First-principles data

Compound  Space group  Functional  Average volume per atom [Å³/atom]
cubic yttrium cobalt silicide Y12Co6Si  Im-3, #204  DFT-r2SCAN  23.6